Relaxed structures from a DFT study of SF6 adsorbed on TiN(111), with a full layer of O in the places of the next N, and H on one O in three

They can include metastable forms and reference structures, such as a clean host or a free molecule. Learned potentials proposed many of the starting structures, and made any amorphous part.

A slab (H4N36O24Ti48), relaxed in vdW-DF2 with the first 48 atoms held:
112
Lattice="10.6041 0 0 -5.3021 9.1834 0 0 0 31.7688" pbc="T T F"
O 1.768 0 5.124
O 7.069 0 5.124
O -0.883 1.531 5.124
O 4.418 1.531 5.124
O 1.768 3.061 5.124
O 7.069 3.061 5.124
O -0.883 4.592 5.124
O 4.418 4.592 5.124
O -3.535 6.122 5.124
O 1.768 6.122 5.124
O -0.883 7.653 5.124
O 4.418 7.653 5.124
Ti 3.534 0 6.098
Ti 8.837 0 6.098
Ti 0.883 1.531 6.098
Ti 6.186 1.531 6.098
Ti -1.768 3.061 6.098
Ti 3.534 3.061 6.098
Ti 0.883 4.592 6.098
Ti 6.186 4.592 6.098
Ti -1.768 6.122 6.098
Ti 3.534 6.122 6.098
Ti -4.418 7.653 6.098
Ti 0.883 7.653 6.098
N 0 0 7.348
N 5.302 0 7.348
N 2.651 1.531 7.348
N 7.953 1.531 7.348
N 0 3.061 7.348
N 5.302 3.061 7.348
N -2.651 4.592 7.348
N 2.651 4.592 7.348
N 0 6.122 7.348
N 5.302 6.122 7.348
N -2.651 7.653 7.348
N 2.651 7.653 7.348
Ti 1.768 0 8.597
Ti 7.069 0 8.597
Ti -0.883 1.531 8.597
Ti 4.418 1.531 8.597
Ti 1.768 3.061 8.597
Ti 7.069 3.061 8.597
Ti -0.883 4.592 8.597
Ti 4.418 4.592 8.597
Ti -3.535 6.122 8.597
Ti 1.768 6.122 8.597
Ti -0.883 7.653 8.597
Ti 4.418 7.653 8.597
N 0.881 4.587 9.85
N 6.183 4.588 9.85
N -1.77 9.179 9.85
N 3.532 9.179 9.85
N 0.882 1.536 9.851
N 6.184 1.536 9.852
N -1.762 3.062 9.852
N 3.54 3.062 9.852
N -1.769 6.127 9.852
N 3.533 6.127 9.852
N -4.413 7.654 9.851
N 0.889 7.654 9.852
Ti 0 -0.001 11.096
Ti 5.301 0 11.096
Ti 2.65 1.53 11.096
Ti 7.953 1.53 11.096
Ti 0.002 3.064 11.13
Ti 5.304 3.064 11.13
Ti -2.651 4.591 11.096
Ti 2.651 4.591 11.096
Ti -0.001 6.122 11.095
Ti 5.302 6.122 11.096
Ti -2.65 7.655 11.13
Ti 2.652 7.656 11.13
N -0.88 1.538 12.363
N 4.422 1.538 12.363
N 1.756 3.062 12.364
N 7.058 3.062 12.364
N -0.878 4.583 12.364
N 4.424 4.582 12.364
N -3.531 6.129 12.363
N 1.771 6.129 12.363
N -0.894 7.653 12.364
N 4.407 7.653 12.364
N -3.529 9.174 12.364
N 1.773 9.174 12.364
Ti 3.583 0.084 13.587
Ti 8.885 0.082 13.584
Ti 0.929 1.45 13.576
Ti 6.235 1.451 13.577
Ti 3.441 3.06 13.577
Ti 8.742 3.062 13.579
Ti 0.932 4.675 13.585
Ti 6.232 4.677 13.585
Ti -1.72 6.042 13.577
Ti 3.582 6.041 13.578
Ti 0.791 7.654 13.577
Ti 6.093 7.656 13.576
O 2.65 1.527 14.604
O 7.952 1.529 14.604
O 2.649 4.59 14.605
O 7.951 4.59 14.604
O -0.001 6.12 14.605
O 5.3 6.12 14.604
O -0.002 9.181 14.604
O 5.3 9.181 14.605
O -0.001 3.061 14.72
O 5.301 3.06 14.719
O -2.651 7.651 14.719
O 2.648 7.65 14.72
H -0.003 3.057 15.69
H 5.298 3.055 15.689
H -2.653 7.645 15.69
H 2.645 7.647 15.69
